Calculated properties

Compound	Case	Functional	Result
transition state of the gas-phase ligand exchange Ni(tmeda)Cl2 + Si2H6 → NiH(tmeda)Cl + SiH3SiH2Cl	triplet path; tmeda: tetramethylethylenediamine	ωB97X-D3(BJ)	breaking Ni–Cl bond length 2.44 Å; breaking-bond Ni-Cl MBO 0.40; breaking Si–H bond length 1.67 Å; breaking-bond Si-H MBO 0.49; incipient Ni–H bond distance 1.67 Å; forming-bond Ni-H Mayer BO 0.41
reactant complex of the gas-phase insertion Ni(tmeda)Cl2 + SiH2 → Ni(SiH2Cl)(tmeda)Cl	triplet; tmeda: tetramethylethylenediamine	ωB97X-D3(BJ)	Ni-Cl bond length (bond that breaks during the reaction) 2.37 Å; Ni-Cl Mayer bond order (bond broken by the reaction) 0.48; d(Ni–Si) for the bond formed by the reaction 2.84 Å; Ni-Si Mayer bond order (bond formed by the reaction) 0.26; d(Si–Cl) for the bond formed by the reaction 2.30 Å; Si-Cl Mayer bond order (bond formed by the reaction) 0.65